With r²SCAN, we obtain for PtAg2Zn5 (I4/mmm) an electronic density of states at the Fermi level N(EF) of 0.25 per eV per atom.
Calculations on CuIBr (P2_1/c) with r²SCAN+U+rVV10 yield an electronic density of states at the Fermi level N(EF) of 0.64 per eV per atom.
With r²SCAN, we obtain for CsCl-type MnHg (Pm-3m) an electronic density of states at the Fermi level N(EF) of 0.46 per eV per atom.
With r²SCAN, we obtain for Ba3Ca4Au4 (Immm) an electronic density of states at the Fermi level N(EF) of 0.79 per eV per atom.